DFT results

When Ba2 O4 Sn1 (Fddd, no. 70) is calculated with optB88-vdW, the theoretical bandgap energy is 2.58 eV. We ran rSCAN on Bi1 S2 Ti1 (P6̄m2, no. 187) and found that its DOS within ~0.2 eV of EF is 0.295 states/eV per atom, its Fermi-surface average of vF is 7.120 10⁵ m/s, its DOS spin polarization near EF is 2.31 % and its highest spin moment of any atom is 0.689 Bohr magnetons. When Ru2AuGa4 (I4/mmm) is calculated with HSE06, the E_form is -0.26 eV atom⁻¹. We ran PBEsol on Au8 Mn1 Sc2 Ti1 (I4/mmm, no. 139) and found that its bulk modulus B0 is 150 GPa. When Cu2 Fe1 Pd1 (P4mm, no. 99) is calculated with HSE06, the DOS within ~0.2 eV of EF is 0.344 states/eV per atom, the DOS spin polarization near EF is -35.60 % and the highest spin moment of any atom is 3.455 Bohr magnetons. When Pd1 Pt3 Y4 (P4/mmm, no. 123) is calculated with PET-OMat-S (machine-learned potential), the minimum optical phonon frequency ω_min at the Γ point (imaginary modes negative) is 32.41 cm^-1. When Ge3 Si1 (R3m, no. 160) ((0001) biaxial strain, ε = -1%) is calculated with evGW0@r2SCAN, the theoretical direct band gap is 1.435 eV. When hexagonal GaS (uniaxial [0001] strain of +2.25%) is calculated with rev-vdW-DF2, the strain-induced change in total energy is 0.722 meV/atom and the uniaxial stress (tension positive) is 0.645 GPa. We ran LDA on H3 K1 Si1 (P2₁/m, no. 11) and found that its VRH shear modulus G is 11.41 GPa, its VRH Young's modulus is 28.39 GPa, its Poisson's ratio from the Hill-averaged bulk and shear moduli is 0.244, its longitudinal wave speed cL in a polycrystal is 4.489 km s⁻¹ and its shear sound speed (polycrystalline) is 2.612 km s⁻¹. When Al3 Ba2 In1 Se4 Te4 (Pm, no. 6) is calculated with PET-MAD-S 1.6 (machine-learned potential), the volume per atom is 33.6 Å³/atom. We ran AM05+U on Na2AuCoO4 (Cm) and found that its net magnetic moment μ is 0.00 Bohr magnetons per atom. We ran LDA on Al1 Nb1 W1 (I4mm, no. 107) (with the lattice vectors of VWAl) and found that its DOS within ~0.2 eV of EF is 0.550 states/eV per atom and its Fermi-surface average of vF is 4.213 10⁵ m/s. We ran DD-RSH-CAM on Li2RbPS4 (I-42m) and found that its theoretical direct band gap is 4.657 eV. We ran r2SCAN+D3(BJ)+SOC on Bi2GeO5 (Cmc21) (-0.75% biaxial strain in the (100) plane) and found that its theoretical bandgap energy is 2.80 eV. In the lab, Bi2GeO5 (orthorhombic, Cmc21) shows an optical gap of 3.35 eV (powder, nanostructure, from absorption edge near 370 nm, nanosheet microflowers, UV-vis diffuse reflectance). We ran r2SCAN+D3(BJ)-ATM on Ga1 In1 N4 Y2 (Amm2, no. 38) and found that its volume per atom is 15.6 Å³/atom. We ran HSE06 on B4 Hf1 Y1 (P6/mmm, no. 191) (1/1 superlattice) and found that its DOS within ~0.4 eV of EF is 0.180 states/eV per atom, its VRH shear modulus G is 215.3 GPa, its VRH Young's modulus is 482.2 GPa, its C11 is 518.3 GPa, its C12 is 44.43 GPa and its C13 is 91.59 GPa.